DFT results

Compound	Symmetry	System	Method	Computed band-gap energy [eV]	experiment
Cd2Zn2S3Te	R3m, rhombohedral	-2% biaxial strain in the (0001) plane	r2SCAN+D4	0.0	-
Cs3F2Br	P-3m1, trigonal	-3% biaxial strain in the (10-10) plane	hybrid DFT (HSE06)	5.5	-
Sb2Se2Te	C2/m, monoclinic	-	evGW0@r2SCAN	0.6	-
CVMo	P2/m, monoclinic	-	DFT (PBEsol)	0.0	CVMo (hexagonal): band gap 0 eV (a metal, no gap)